Calculated properties

crystal  case  theory  remark  initial-state ΔBE(Zn 1s) vs. the Zn mean in the defect-free film [eV]  Zn 1s binding energy shift without final-state effects, relative to the same atom in the absence of the defect [eV]
amorphous InGaZnO4 of low density (5.24 g/cm³)  Zn atom (bonded to 3 O; 2.57 Å from the defect) at an O vacancy (charge 0; the missing O was bonded to 2 In and 2 Zn; nearest metals In at 1.8 Å, In at 2.2 Å, Zn at 2.5 Å and Zn at 2.6 Å)  r²SCAN  not checked against measurements; a learned potential made the glass; with the core hole its sign may differ  0.66  -0.14